Computed values

According to PET-OMat-S (machine-learned potential), Nb3VPt4Si4 (Pm) has a bulk modulus B of 208 GPa.